detailed balance with unit sticking on r2SCAN+rVV10//rev-vdW-DF2 predicts that CH3 adsorbed at the Si-terminated (011) face of MnP-structured RhSi, with axes b < a < c (remark: the same calculation in rev-vdW-DF2 missed its lab check on binding energies) has a log₁₀ of the desorption rate coefficient in s⁻¹ at 200 °C of -10.3, a log₁₀ of the desorption rate coefficient in s⁻¹ at 300 °C of -5.8 and a log₁₀ of the desorption rate coefficient in s⁻¹ at 400 °C of -2.6.
detailed balance with unit sticking on RPBE//rev-vdW-DF2 gives ScI3 adsorbed on the (010) surface of ScSi with mixed Sc/Si termination (lattice parameters c < a < b) (remark: the same calculation in rev-vdW-DF2 missed its lab check on binding energies) a log₁₀ of the desorption rate coefficient in s⁻¹ at 200 °C of -12.1, a log₁₀ of the desorption rate coefficient in s⁻¹ at 300 °C of -7.0 and a log₁₀ of the desorption rate coefficient in s⁻¹ at 400 °C of -3.4.
detailed balance with unit sticking on rev-vdW-DF2 predicts that MoO2(acac)2 adsorbed on Mo(110) (acac: acetylacetonate) (remark: this method missed its lab check on binding energies; some starts fell apart, so it may be short-lived) has a log₁₀ of the desorption rate coefficient in s⁻¹ at 200 °C of -42.7, a log₁₀ of the desorption rate coefficient in s⁻¹ at 300 °C of -31.5 and a log₁₀ of the desorption rate coefficient in s⁻¹ at 400 °C of -23.7.
detailed balance with unit sticking on rev-vdW-DF2 predicts that ring fragment cyclo[CH2CH2CH2CH2CHCH] adsorbed on the Al-terminated Al3Ti(110) facet (remark: this method missed its lab check on binding energies) has a log₁₀ of the desorption rate coefficient in s⁻¹ at 200 °C of 10.4, a log₁₀ of the desorption rate coefficient in s⁻¹ at 300 °C of 11.3 and a log₁₀ of the desorption rate coefficient in s⁻¹ at 400 °C of 12.0.
detailed balance with unit sticking on optB88-vdW//rev-vdW-DF2 gives atomic Br surface species on the Si-terminated (110) face of Mo3Si (remark: the same calculation in rev-vdW-DF2 missed its lab check on binding energies) a log₁₀ of the desorption rate coefficient in s⁻¹ at 200 °C of -16.8, a log₁₀ of the desorption rate coefficient in s⁻¹ at 300 °C of -11.5 and a log₁₀ of the desorption rate coefficient in s⁻¹ at 400 °C of -7.7.
detailed balance with unit sticking on RPBE//rev-vdW-DF2 gives AlH3(N(CH3)3) adsorbed on Ni(111) (remark: the same calculation in rev-vdW-DF2 missed its lab check on binding energies) a log₁₀ of the desorption rate coefficient in s⁻¹ at 200 °C of -1.1, a log₁₀ of the desorption rate coefficient in s⁻¹ at 300 °C of 2.0 and a log₁₀ of the desorption rate coefficient in s⁻¹ at 400 °C of 4.2.
detailed balance with unit sticking on rev-vdW-DF2 predicts that the CH2CHCCH adsorbate on Cu(111) (remark: this method missed its lab check on binding energies) has a log₁₀ of the desorption rate coefficient in s⁻¹ at 200 °C of 3.0, a log₁₀ of the desorption rate coefficient in s⁻¹ at 300 °C of 5.5 and a log₁₀ of the desorption rate coefficient in s⁻¹ at 400 °C of 7.3.
detailed balance with unit sticking on rev-vdW-DF2 predicts that CO adsorbed on Rh(111) (remark: this method missed its lab check on binding energies) has a log₁₀ of the desorption rate coefficient in s⁻¹ at 200 °C of -5.7, a log₁₀ of the desorption rate coefficient in s⁻¹ at 300 °C of -1.9 and a log₁₀ of the desorption rate coefficient in s⁻¹ at 400 °C of 0.7.
detailed balance with unit sticking on r2SCAN+rVV10//rev-vdW-DF2 gives AlF(N(CH3)2)2 adsorbed on the mixed Al–Rh termination of RhAl(110) (remark: the same calculation in rev-vdW-DF2 missed its lab check on binding energies) a log₁₀ of the desorption rate coefficient in s⁻¹ at 200 °C of -11.1, a log₁₀ of the desorption rate coefficient in s⁻¹ at 300 °C of -5.7 and a log₁₀ of the desorption rate coefficient in s⁻¹ at 400 °C of -2.0.
detailed balance with unit sticking on RPBE//rev-vdW-DF2 gives the BH2F adsorbate on Ir(211) (remark: the same calculation in rev-vdW-DF2 missed its lab check on binding energies; a bond is so stretched that an adsorbate may be little more than its pieces; some starts fell apart, so it may be short-lived) a log₁₀ of the desorption rate coefficient in s⁻¹ at 200 °C of 8.6, a log₁₀ of the desorption rate coefficient in s⁻¹ at 300 °C of 10.0 and a log₁₀ of the desorption rate coefficient in s⁻¹ at 400 °C of 10.9.
detailed balance with unit sticking on optB88-vdW//rev-vdW-DF2 predicts that H2O adsorbed on the N termination of epsilon-TaN(10-11) (remark: the same calculation in rev-vdW-DF2 missed its lab check on binding energies) has a log₁₀ of the desorption rate coefficient in s⁻¹ at 200 °C of 2.6, a log₁₀ of the desorption rate coefficient in s⁻¹ at 300 °C of 4.8 and a log₁₀ of the desorption rate coefficient in s⁻¹ at 400 °C of 6.4.
detailed balance with unit sticking on r2SCAN+rVV10//rev-vdW-DF2 gives Ru(C6H6)(chd) adsorbed on Ru(10-11) (chd: 1,3-cyclohexadiene) (remark: the same calculation in rev-vdW-DF2 missed its lab check on binding energies) a log₁₀ of the desorption rate coefficient in s⁻¹ at 200 °C of -6.7, a log₁₀ of the desorption rate coefficient in s⁻¹ at 300 °C of -2.4 and a log₁₀ of the desorption rate coefficient in s⁻¹ at 400 °C of 0.6.
detailed balance with unit sticking on optB88-vdW//rev-vdW-DF2 gives H2/NiSi2(111) (Si-terminated) (remark: the same calculation in rev-vdW-DF2 missed its lab check on binding energies) a log₁₀ of the desorption rate coefficient in s⁻¹ at 200 °C of 11.1, a log₁₀ of the desorption rate coefficient in s⁻¹ at 300 °C of 11.1 and a log₁₀ of the desorption rate coefficient in s⁻¹ at 400 °C of 11.0.
detailed balance with unit sticking on r2SCAN+rVV10//rev-vdW-DF2 predicts that Si-terminated hexagonal MoSi2(10-11) with adsorbed SiI3N(CH3)2 (remark: the same calculation in rev-vdW-DF2 missed its lab check on binding energies) has a log₁₀ of the desorption rate coefficient in s⁻¹ at 200 °C of 10.0, a log₁₀ of the desorption rate coefficient in s⁻¹ at 300 °C of 11.4 and a log₁₀ of the desorption rate coefficient in s⁻¹ at 400 °C of 12.4.
detailed balance with unit sticking on rev-vdW-DF2 predicts that CH3 adsorbed on Al/Ir-terminated IrAl(110) (remark: this method missed its lab check on binding energies) has a log₁₀ of the desorption rate coefficient in s⁻¹ at 200 °C of -4.9, a log₁₀ of the desorption rate coefficient in s⁻¹ at 300 °C of -1.4 and a log₁₀ of the desorption rate coefficient in s⁻¹ at 400 °C of 1.1.
detailed balance with unit sticking on rev-vdW-DF2 predicts that the adsorbate cyclo[CH2CH2CH2CH2CH2] on an Al3Sc(111) slab with Al and Sc both in the terminating layer (remark: this method missed its lab check on binding energies) has a log₁₀ of the desorption rate coefficient in s⁻¹ at 200 °C of 11.7, a log₁₀ of the desorption rate coefficient in s⁻¹ at 300 °C of 12.4 and a log₁₀ of the desorption rate coefficient in s⁻¹ at 400 °C of 12.9.
detailed balance with unit sticking on rev-vdW-DF2 predicts that CH3CHCH2/NbSi2(10-12) (Si-terminated) (remark: this method missed its lab check on binding energies) has a log₁₀ of the desorption rate coefficient in s⁻¹ at 200 °C of 6.9, a log₁₀ of the desorption rate coefficient in s⁻¹ at 300 °C of 8.8 and a log₁₀ of the desorption rate coefficient in s⁻¹ at 400 °C of 10.1.
detailed balance with unit sticking on rev-vdW-DF2 predicts that SiH2I2 adspecies on the Si-terminated (011) surface of PtSi (cell axes b < a < c) (remark: this method missed its lab check on binding energies) has a log₁₀ of the desorption rate coefficient in s⁻¹ at 200 °C of 11.2, a log₁₀ of the desorption rate coefficient in s⁻¹ at 300 °C of 12.1 and a log₁₀ of the desorption rate coefficient in s⁻¹ at 400 °C of 12.7.
detailed balance with unit sticking on rev-vdW-DF2 predicts that Al(C2H5)2Cl adsorbed on Al-terminated RuAl(100) (remark: this method missed its lab check on binding energies) has a log₁₀ of the desorption rate coefficient in s⁻¹ at 200 °C of -1.3, a log₁₀ of the desorption rate coefficient in s⁻¹ at 300 °C of 2.2 and a log₁₀ of the desorption rate coefficient in s⁻¹ at 400 °C of 4.6.
detailed balance with unit sticking on RPBE//rev-vdW-DF2 gives the SiH4 adsorbate on W(110) (remark: the same calculation in rev-vdW-DF2 missed its lab check on binding energies) a log₁₀ of the desorption rate coefficient in s⁻¹ at 200 °C of -6.2, a log₁₀ of the desorption rate coefficient in s⁻¹ at 300 °C of -2.3 and a log₁₀ of the desorption rate coefficient in s⁻¹ at 400 °C of 0.4.
detailed balance with unit sticking on optB88-vdW//rev-vdW-DF2 predicts that SiH3N(C(CH3)(NCH(CH3)2))(CH(CH3)2) adsorbed on the Si-terminated CoSi2(111) surface (remark: the same calculation in rev-vdW-DF2 missed its lab check on binding energies) has a log₁₀ of the desorption rate coefficient in s⁻¹ at 200 °C of 8.2, a log₁₀ of the desorption rate coefficient in s⁻¹ at 300 °C of 10.1 and a log₁₀ of the desorption rate coefficient in s⁻¹ at 400 °C of 11.3.
detailed balance with unit sticking on rev-vdW-DF2 predicts that HCN on the Co/Si-terminated (100) surface of CoSi (remark: this method missed its lab check on binding energies) has a log₁₀ of the desorption rate coefficient in s⁻¹ at 200 °C of 3.6, a log₁₀ of the desorption rate coefficient in s⁻¹ at 300 °C of 5.8 and a log₁₀ of the desorption rate coefficient in s⁻¹ at 400 °C of 7.4.
detailed balance with unit sticking on rev-vdW-DF2 predicts that CH3CH(CH3)NCHCHNC(CH2)CH3 adsorbed on Ni-terminated δ-Ni2Si(100) (axes b < a < c) (remark: this method missed its lab check on binding energies) has a log₁₀ of the desorption rate coefficient in s⁻¹ at 200 °C of -11.0, a log₁₀ of the desorption rate coefficient in s⁻¹ at 300 °C of -5.3 and a log₁₀ of the desorption rate coefficient in s⁻¹ at 400 °C of -1.4.
detailed balance with unit sticking on rev-vdW-DF2 predicts that MoCl4 adsorbed on Mo/N-terminated β-Mo2N(001) (remark: this method missed its lab check on binding energies) has a log₁₀ of the desorption rate coefficient in s⁻¹ at 200 °C of -42.9, a log₁₀ of the desorption rate coefficient in s⁻¹ at 300 °C of -32.1 and a log₁₀ of the desorption rate coefficient in s⁻¹ at 400 °C of -24.6.